With r2SCAN meta-GGA, we obtain for HfTiTaNbN4 (P2, No. 3) (2/2 SL) a ΔEf of -1.56 eV per atom.

Calculations on AlBNP (P3m1, No. 156) with DFT (PBE) yield a hole effective mass mh* harmonically averaged over directions of 0.396 m_e.

With DFT (PBEsol), we obtain for In2PSb (R3m, No. 160) an electronic density of states near the Fermi level (within about 0.4 eV) of 0.077 states/eV per atom.

With PET-OMat-S (machine-learned potential), we obtain for HfTiN2 (C2/m, No. 12) an isotropic shear modulus μ (Hill approximation) of 143.2 GPa, an aggregate Young's modulus Y (VRH) of 360.9 GPa, a Poisson's ratio (Voigt–Reuss–Hill average) of 0.261, a polycrystalline longitudinal elastic wave velocity vl of 6.716 km s⁻¹, a polycrystalline transverse sound velocity of 3.822 km s⁻¹ and an elastic Debye temperature θD of 572.6 K.